the gas-phase dissociation GaHBr2 → GaBr2 + H was studied in CCSD(T)//ωB97X-D3(BJ) (remark: not checked against measurements), where its bond dissociation energy at 0 K equals 3.23 eV.
the reaction CCHCHCHC* → CHCHCHC* + C* on Si/Ti-terminated C54-TiSi2(131) (axes a < b < c) was studied in harmonic transition-state theory on r²SCAN+rVV10//rev-vdW-DF2 (remark: the same calculation in rev-vdW-DF2 missed its lab check on barriers), where its log10 of the forward rate constant in s⁻¹ (200 °C) equals -5.8, its log10 of the forward rate constant in s⁻¹ (300 °C) equals -2.4 and its log10 of the forward rate constant in s⁻¹ (400 °C) equals -0.1.
Within RPBE//rev-vdW-DF2, cyclo-CH2CH2CH2CH2CH2_ads at the Ru(10-15) surface (remark: the same calculation in rev-vdW-DF2 missed its lab check) is found to have an adsorption energy (negative if bound) of 0.24 eV and a formation energy (against CH4(g) and H2(g)) of 4.34 eV.
NbCl5 + Al(N(CH3)2)3 → Nb(N(CH3)2)Cl4 + Al(N(CH3)2)2Cl (ligand exchange, gas phase) was studied in r²SCAN-D4//ωB97X-D3(BJ) (remark: not checked against measurements), where its reaction enthalpy at 298 K equals -82.9 kJ/mol.
Within rev-vdW-DF2, Hf_Ni in NiSi(111) (Ni/Si-terminated, site depth 0.5 Å) (axes b < a < c) (remark: this method missed its lab check on pure metals; metastable, as a structure with a displaced host atom lies lower) is found to have a substitution energy (Hf taken from solid Hf, Ni returned to ferromagnetic solid Ni) of 0.32 eV.
Sr-Ti co-doped wurtzite GaN with 8.33% Sr and 8.33% Ti on the cation sites (stress-free, one quasi-random Ga40Sr4Ti4N48 cell) was studied in hybrid DFT (HSE06) (remark: this method missed its lab check), where its calculated band gap (counting any defect levels) equals 2.8 eV.
germanium-doped wurtzite Al0.75Sc0.25N (12.5% of the cation sites) with 4.17% compensating cation vacancies (stress-free, one quasi-random Al28Sc12Ge6N48 cell) was studied in r²SCAN+rVV10, where its effective coordination number of Al equals 3.9, its mean bond length of Al equals 1.893 Å, its effective coordination number of Ge equals 3.9, its mean bond length of Ge equals 1.875 Å, its effective coordination number of Sc equals 4.1 and its mean bond length of Sc equals 2.088 Å.
La,Ge-codoped m-ZrO2 (P21/c), 6.25% La and 3.12% Ge per cation site, compensating V_O on 1.56% of O sites (stress-free, one quasi-random Zr29La2GeO63 cell) was studied in r²SCAN+rVV10, where its effective coordination number of La equals 6.6, its mean bond length of La equals 2.372 Å, its effective coordination number of Zr equals 6.6, its mean bond length of Zr equals 2.140 Å, its effective coordination number of Ge equals 4.4 and its mean bond length of Ge equals 1.843 Å.
Within ωB97M-V//ωB97X-D3(BJ), the gas-phase ion-pair formation e⁻ + GaBr3(NHMe2) → GaBr3⁻ + HNMe2⁺ + e⁻ (remark: not checked against measurements) is found to have a thermochemical threshold energy at 0 K of 7.70 eV.
Within ωB97X-D3(BJ), gaseous MeCN (name: acetonitrile) is found to have a C-H bond length of 1.091 Å, a C-C distance of 1.462 Å and a C-N bond length of 1.148 Å.
an extra Cd atom in hydrogenated amorphous silicon carbonitride (SiCN:H) with 39% H (charge 0, mean over cells) was studied in HSE06 on r²SCAN geometries (remark: not checked against measurements; the glass is a bond-switching model), where its barrier to migrate 10 Å from its lowest site equals 1.01 eV.
Within detailed balance with unit sticking on optB88-vdW//rev-vdW-DF2, AlHCl2 on the γ-TiAl(110) surface terminated by Al (remark: the same calculation in rev-vdW-DF2 missed its lab check on binding energies) is found to have a log10 of the desorption rate constant in s⁻¹ (200 °C) of -2.6, a log10 of the desorption rate constant in s⁻¹ (300 °C) of 0.8 and a log10 of the desorption rate constant in s⁻¹ (400 °C) of 3.1.
Within DFT (LDA), RP Ca2HfO4 (stress-free, space group Pbca, the ideal Ruddlesden-Popper cell's axes a ≤ b, single domain at 0 K and fixed strain) is found to have a lowest principal static permittivity of 14.2, a middle principal static permittivity of 19.2 and a highest principal static permittivity of 20.2.
La substituting for Si in 4H-silicon carbide (P63mc, no. 186) (4H polytype, quasi-cubic (k) Si site, charge -1, no free-carrier scattering, averaged over directions) was studied in HSE06 (partly with r²SCAN force constants) + T-matrix and Boltzmann transport (remark: the same calculation in r2SCAN missed its lab check on dopants that give free carriers; the defect's scattering is probably a little low; from a small supercell, whose images affect the defect strongly), where its lattice thermal conductivity at 300 K (1e17 defects/cm³) equals 467 W/(m K), its lattice thermal conductivity at 300 K (1e18 defects/cm³) equals 435 W/(m K), its lattice thermal conductivity at 300 K (1e19 defects/cm³) equals 316 W/(m K) and its lattice thermal conductivity at 300 K (1e20 defects/cm³) equals 132 W/(m K).
Within PBE0-D3(BJ), gaseous Ga(allyl)3 is found to have a dipole moment of 0.70 D, a HOMO energy of -6.33 eV, a calculated HOMO-LUMO gap of 5.67 eV, a zero-point energy of 550.5 kJ/mol, a standard entropy at 298 K of 497 J/(mol K) and a harmonic wavenumber of the strongest infrared band of 915 cm-1.
an isolated Ar atom on free-standing pristine single-layer 1H-MoS2 was studied in rev-vdW-DF2 on r²SCAN+rVV10 geometries (remark: r2SCAN+rVV10 missed its lab check on the few such cases measured), where its adsorption energy (in its physisorption well, negative if bound) equals -0.090 eV.